Simulation summary

| Crystal | Symmetry | System | Functional | Remark | Isotropic hyperfine parameter a(⁶⁹Ga) [MHz] | ⁶⁹Ga anisotropic hyperfine parameter b (A∥ = a + 2b) [MHz] |
|---|---|---|---|---|---|---|
| InGaZnO4 | P2/m | vacancy of Ga next to interstitial H, Ga and Zn ordered in rows, charge -1, spin 1/2, about C1 symmetry, nucleus: Ga with 5 O at 1.86 to 2.18 Å, 1.89 Å from the atom with the most spin | HSE06 | this charge is never the stable one; the isotropic part lacks core polarization | -90.4 | -0.89 |
| wurtzite GaN | P63mc | Cu on Ga's site, charge -1, spin 1/2, about Cs symmetry, nucleus: Ga with 4 N at 1.92 to 1.97 Å, 3.14 Å from the atom with the most spin | DD-PBE0 on HSE06 geometries | the isotropic part lacks core polarization | -21.4 | 0.90 |
| beta-Ga₂O₃ | C2/m | zinc at the gallium position (Zn_Ga), charge 0, spin 1/2, on the Ga site with 4 O at a mean 1.84 Å, about Cs symmetry, nucleus: Ga with 6 O at 1.88 to 2.10 Å, 4.35 Å from the atom with the most spin, mean of 2 alike | r²SCAN on HSE06 geometries | the isotropic part lacks core polarization; in a test radical the isotropic part was over 25% off the all-electron value | -6.51 | 0.59 |